First-principles data

compound & space group & method & formation energy [eV per atom] & experiment \\
\hline
LiNbO3-type ZnTiO3 & R3c & PBEsol & -2.44 & ZnTiO3 (R-3): formation enthalpy = -2.681 eV/atom (298 K) \\